Formula	Space group	System	Method	Remark	Result
orthorhombic CoNiB	Fmmm, No. 69	-2.4% (100) biaxial strain	GGA-PBEsol	-	electronic density of states near the Fermi level (within about 0.2 eV) 0.807 states/eV per atom; spin polarization near E_F -21.24 %; largest single-site spin moment (m_max) 0.538 μB; energy relative to the unstrained structure 17.64 meV/atom; direction-averaged in-plane stress σ_ip (positive for tension) -14.35 GPa
rhombohedral Ta5Al2C3	R-3m, No. 166	+2% (0001) biaxial strain	BLYP	-	electronic density of states near the Fermi level (within about 0.2 eV) 0.288 states/eV per atom
hexagonal ordered Ta0.4Nb0.6N	P-6m2, No. 187	-1.5% (0001) biaxial strain	r²SCAN	doubtful	electronic density of states near the Fermi level (within about 0.2 eV) 0.039 states/eV per atom
ZrTiSi2	Pmm2	-	r²SCAN	-	electronic density of states near the Fermi level (within about 0.2 eV) 0.466 states/eV per atom; mean Fermi speed 4.585 10⁵ m/s
rhombohedral CoNiSi4	R-3m, No. 166	-1.5% uniaxial strain parallel to [0001]	GGA-PBEsol	-	electronic density of states near the Fermi level (within about 0.2 eV) 0.179 states/eV per atom; energy relative to the unstrained structure 2.683 meV/atom
tetragonal TiPtSiP	P4/nmm, No. 129	-	GGA-PBE	-	electronic density of states near the Fermi level (within about 0.2 eV) 0.473 states/eV per atom
tetragonal Hf2Rh3Zn3	P4mm, No. 99	-	GGA-PBE	-	electronic density of states near the Fermi level (within about 0.2 eV) 0.456 states/eV per atom
K	Fm-3m	-	GGA-PBE	-	electronic density of states near the Fermi level (within about 0.2 eV) 0.654 states/eV per atom; mean Fermi speed 8.961 10⁵ m/s; ΔE vs. BCC 23.32 meV/atom